{"formula": "Ni7Si", "sg": "Fm-3m", "case": "Al incorporated on the Si sublattice (AlSi), substitution level 1/4", "xc": "DFT-PBEsol", "remark": "doubtful: the average over energy may be far from the value at the Fermi level itself, and can even change the other way", "spin polarisation near the Fermi level [%]": -34.18}
{"formula": "ordered Cs0.5Rb0.5BrF6", "sg": "R-3m", "xc": "DFT-r2SCAN", "energy of mixing from CsBrF6 and RbBrF6 in the R-3m structure [meV/atom]": 1.511}
{"formula": "ScZr2Ni2", "sg": "P4/mbm", "case": "(100) surface, d_slab = 14.5 Å", "xc": "MS0", "density of states within about 0.2 eV of the Fermi level [states/eV per atom]": 0.918}
{"formula": "Sn3Ge7Si2", "sg": "C2", "case": "neutral Ge-on-Si antisite, 36-atom cell", "xc": "SCAN", "density of states within about 0.4 eV of the Fermi level [states/eV per atom]": 0.062}
{"formula": "ordered Hf0.25Zr0.5Ti1.25N", "sg": "Pmm2", "case": "Nb incorporated on the Ti sublattice (NbTi) (site 4 of 4), substitution level 1/15", "xc": "DFT-HSE06", "remark": "doubtful: it includes the strain energy of another functional's geometry", "substitution energy [eV]": 0.48}
{"formula": "Ti2Co3Pt3", "sg": "R-3m", "xc": "DFT-PBEsol", "density of states within about 0.4 eV of the Fermi level [states/eV per atom]": 0.757, "spin polarisation near the Fermi level [%]": -53.15, "shear modulus (Hill average) [GPa]": 128.6, "Young's modulus (Hill average) [GPa]": 326.7, "elastic constant C11 [GPa]": 446.2, "elastic constant C12 [GPa]": 160.3}
{"formula": "ordered Ga0.25Al0.75Sb", "sg": "Cc", "case": "Cd incorporated on the Al sublattice (CdAl) (site 1 of 3), substitution level 1/12", "xc": "DFT-r2SCAN", "lattice constant a [Å]": 8.687, "lattice constant b [Å]": 17.53, "lattice constant c [Å]": 7.579, "mean distance from the doped site to its 4 nearest neighbours [Å]": 2.789, "change in volume per atom [%]": 0.827}
{"formula": "Sc2Fe3Al", "sg": "P6_3/mmc", "case": "Zr incorporated on the Sc sublattice (ZrSc), substitution level 1/12", "xc": "MACE-MPA-0 (machine-learned potential)", "substitution energy [eV]": -0.04}